Calculated properties

amorphous HfO2 with 6.7 OH/nm², gain peak (mostly the O-H stretch of OH bonded to two Hf) in the infrared difference spectrum (after less before, reacting groups only, field normal to the surface, 20 cm-1 line width) of the step O-H* + O-HfCl3* → (O)2HfCl2* + HCl (earlier: HfCl4 binds at O-H and loses Cl as HCl), in-plane cell area of 1.2 nm²; r2SCAN+rVV10 (remark: not checked against measurements; one small patch, and a learned potential made the glass; the product may have lower forms); integrated absorption intensity A gained per cell, as for one IR line of equal height: 20 km/mol
GaN(10-10), bare before modification, with each of 1.0 N per nm² replaced by 3 Br, removal of one surface atom as GaBr3(g), surface area of 0.99 nm² per cell; rev-vdW-DF2//r2SCAN+rVV10 (remark: not checked against measurements; an upper bound); energy cost of removal at the easiest site found, with any ligands abstracted from the surface: 4.73 eV
AlN, Li substitutional on Al next to a C substitutional on N, charge 0, spin 1/2, about Cs symmetry, nucleus: Al with 3 N at 1.87 to 1.89 Å and 1 C at 2.21 Å, 2.21 Å from the atom with the most spin, mean of 2 alike; DD-PBE0 on HSE06 geometries (remark: this charge is never the stable one; the isotropic part lacks core polarization); ²⁷Al isotropic hyperfine coupling constant: 23.7 MHz; ²⁷Al anisotropic hyperfine constant b (A∥ = a + 2b): 9.37 MHz
Mo–O bond cleavage in MoO2(OH)-OMoO2OH (a cluster model of MoO3) by H3PO4 in aqueous solution, 3 additional explicit waters, etchant concentration 1 mol/L, via initial coordination of the entering group to the metal; ωB97M-V/C-PCM//B3LYP-D4 (remark: this method missed its lab check; the change with temperature is unreliable; the metal has fewer neighbors than in many solids, so may react far more easily than its film; the metal may hold too few waters; ωB97M-V's barriers on metals are below measured ones; forms with a further bridge, which can be much lower, were left out); log10 of the per-bond transition state theory rate in s⁻¹ at 80 °C in 1 M etchant: 6.4; log10 of the per-bond transition state theory rate in s⁻¹ at 160 °C in 1 M etchant: 7.7
the reaction HCHO* → HCO* + H* on Ru(0001) precovered with 1.9 (EtCp) per nm², 1.59 nm² cell; harmonic transition-state theory on rev-vdW-DF2 (remark: this method missed its lab check on clean surfaces' barriers; an adsorbed state may be short-lived); log10 kb (s⁻¹ per site, unit coverages) at 300 °C: 9.2
CuI (F-43m), pure shear stress on the (111) plane in the [11-2] direction; DFT-r2SCAN; relative volume change at 21% shear strain: -1.0 %; relative volume change at 24.5% shear strain: -1.4 %; relative volume change at 28% shear strain: -1.9 %; relative volume change at 31.5% shear strain: -2.4 %; relative volume change at 35% shear strain: -2.9 %; relative volume change at 38.5% shear strain: -3.5 %
SiH3SiHSiH3 adsorbed on Si-terminated IrSi(011) (axes b < a < c) precovered with 4.4 PF3 per nm², in-plane cell area 1.57 nm²; RPBE//rev-vdW-DF2 (remark: the same calculation in rev-vdW-DF2 missed its lab check on clean surfaces; an adsorbate has partly split; an adsorbed state may be short-lived); E_ads − E_ads(clean surface), positive if weaker: 2.38 eV
amorphous SiO2 with 1.4 free OH per nm², etch step (*O)3Si(OH) + HF(g) → (*O)3SiF + H2O(g) (HF replacing OH), at the Si that starts bonded to O at 1.62, O at 1.64, O at 1.64 and O at 1.66 Å, whose 1.62 Å bond breaks, 1.45 nm² cell; rev-vdW-DF2//r2SCAN+rVV10 (remark: r2SCAN+rVV10 missed its lab check on barriers; one patch of a glass that a learned potential made; one site of one small amorphous model; other bonds change too; the surface is metastable, as it has a lower form); E(TS) − E(adsorbed reactants): 1.15 eV
ZnInGaO4 (R3m), La substitutional on Zn, ordered host, 1×10²⁰ defects per cm³ in charge state +1, excluding free-carrier scattering; HSE06 (partly with r2SCAN force constants) + T-matrix and Boltzmann transport (remark: the same calculation in r2SCAN missed its lab check on dopants that give free carriers; the defect's scattering is probably a little low; the real, disordered material conducts heat much less well); avg. phonon-defect scattering rate (ΔIFC only, f = 0.5 THz): 0.24 ns⁻¹; avg. phonon-defect scattering rate (ΔIFC only, f = 1 THz): 4.7 ns⁻¹; avg. phonon-defect scattering rate (ΔIFC only, f = 1.5 THz): 52 ns⁻¹; avg. phonon-defect scattering rate (ΔIFC only, f = 2 THz): 100 ns⁻¹
amorphous Ga-Zn-O with Ga:Zn = 1:1, O atom (bonded to 2 Ga and 1 Zn; 3.75 Å from the defect) at an O vacancy with one H 2.2 Å away (charge -1; as H on metal; the missing O was bonded to 1 Ga and 3 Zn; the metals nearest to the vacant site are Zn at 1.5 Å, Zn at 1.9 Å, Zn at 2.1 Å, Ga at 2.3 Å and Ga at 3.4 Å); DFT-r2SCAN (remark: such values missed their lab check; a learned potential made the glass; the structure isn't a minimum in HSE06; metals trap two of the electrons); ¹⁷O QCC (C_Q): 5.71 MHz; ηQ: 0.13
amorphous In-Zn oxide (In:Zn = 2:1), In atom (bonded to 6 O; 3.62 Å from the defect) at interstitial H (charge -1; as H on metal; nearest metals In at 1.7 Å, Zn at 1.8 Å, In at 2.1 Å, In at 3.3 Å and In at 3.4 Å); DFT-r2SCAN (remark: not checked against measurements; a learned potential made the glass; usually not the lowest form at this charge; without the cell's charged background, about 0.2 eV higher per unit of positive charge; with the core hole its sign may differ); initial-state In 1s core-level binding energy shift relative to the In average in the defect-free film: -0.40 eV; initial-state In 1s core-level binding energy shift relative to the same atom in the defect-free structure: -0.15 eV
zinc-blende InP (F-43m), Cd on In's site next to interstitial H, charge 0, C3v symmetry, local vibrational mode: the highest of 3 found about its light atoms, mainly a stretch of P-H; DFT-r2SCAN; H→D isotope shift of the defect's harmonic vibrational frequency: -679.8 cm^-1; H/D wavenumber ratio in the harmonic approximation on deuteration of the defect: 1.395